First-principles data

| Crystal | Symmetry | Case | measured | Method | Remark | Result |
|---|---|---|---|---|---|---|
| Ni5SiS2 | I4/mmm | - | - | r²SCAN+rVV10 | - | calculated single-layer band gap 0.00 eV |
| (001) C₇H₈CuIN₂O surface | P-1, triclinic | top layer H, then H (out of CH), a half layer of C, C (out of CH), 2 H, C and H, from the bulk band edges | - | DFT-HSE06 | - | VBM depth below vacuum 4.57 eV |
| (Fe₀.₈₇₅In₀.₁₂₅)₂O₃ | R-3c, rhombohedral | random mixed crystal | - | r²SCAN+U | - | formation energy per atom -1.71 eV atom⁻¹ |
| ullmannite-type BiIrS | - | self-trapped electron polaron | - | DFT-r2SCAN | no self-trapped carrier was found | stabilisation energy of the self-trapped state 0.00 eV |
| InVO4 | Cmcm | N on O's site, site 8g at 0.24 0.98 0.25 | - | DFT-HSE06 | - | transition level ε(0/1+) measured from the VBM 0.84 eV; transition level ε(0/1+) measured down from the CBM 3.87 eV; transition level ε(1-/0) measured from the VBM 2.31 eV; transition level ε(1-/0) measured down from the CBM 2.40 eV |
| 2H-Si | - | substitutional Ge atom, in the growth environment that most promotes this defect | - | r²SCAN with HSE06 band edges | - | defect formation energy E^f for a mid-gap Fermi level 0.05 eV |
| KAsF₆ | R-3m, rhombohedral | Ba dopant on a K site | - | r²SCAN with HSE06 band edges | - | no. of unpaired e⁻ (charge +1) 0.00; no. of unpaired e⁻ (charge 0) 1; no. of unpaired e⁻ (charge -1) 0.00 |
| tetragonal ZrO₂ | - | Fe dopant on a Zr site, in the growth environment that most promotes this defect | - | r²SCAN with HSE06 band edges | further charges may be stable | ΔE_f(q = -2) with the Fermi energy at the VBM 7.38 eV; ΔE_f(q = -3) with the Fermi energy at the VBM 13.37 eV; ΔE_f(q = -4) with the Fermi energy at the VBM 18.79 eV |
| Re₂N | P6₃/mmc, hexagonal | - | Re2N (phase not stated): formation enthalpy = 4.1 kJ/mol (298 K) | DFT-r2SCAN | - | formation energy per atom -0.05 eV atom⁻¹ |
| (31-1) MgGa₂F₆ surface | C2/c, monoclinic | top layer F, then 2 F, from the bulk band edges | - | DFT-r2SCAN | - | electron affinity χ 3.42 eV |
| wurtzite AlN | P63mc | Si on Al's site next to Zn on Al's site | - | DFT-HSE06 | - | binding energy for Fermi energy at the valence band edge (energy released on pairing) 0.05 eV; binding energy for Fermi energy at mid-gap (energy released on pairing) 0.65 eV; binding energy for Fermi energy at the conduction band edge (energy released on pairing) 0.53 eV; binding energy for neutral defects (energy released on pairing) 5.35 eV |
| SnS | Cmc21 | (010) surface, ending in Sn over S, from the bulk band edges | SnS (Pnma): electron affinity = 3.65 eV (single crystal, 300 K, XPS and IPES) | DFT-HSE06 | - | electron affinity χ 3.40 eV |
| C | - | Si diffusing interstitially, diamond-cubic, neutral charge state, unpaired electrons: 2 | - | RPA+ on HSE06's orbitals | If the spin changes on the way, to 0 unpaired electrons, the barrier in r2SCAN could be as low as 4.75 eV; If the spin changes on the way, to 0 unpaired electrons, the barrier in HSE06 could be as low as 4.83 eV, or lower if opposite spins part; The program warned of lost_moment | activation energy for 3D migration 6.92 eV |
| (001) U₃Si surface | I4/mcm, tetragonal | top layer USi, then 2 U | - | DFT-r2SCAN | - | work function Φ 2.99 eV |
| MgGa₂Br₂Cl₆ | P-3, trigonal | - | - | DFT-HSE06 | The exfoliation energy lies outside the usual range, so it may be wrong | calculated single-layer band gap 5.19 eV |
| (110) α-Gd₂NCl₃ surface | - | top layer a half layer of Cl, then Cl, pattern: 1 of 2 that end so | - | DFT-r2SCAN | - | magnetization integrated within the sphere around each topmost Gd atom 6.82 Bohr magnetons |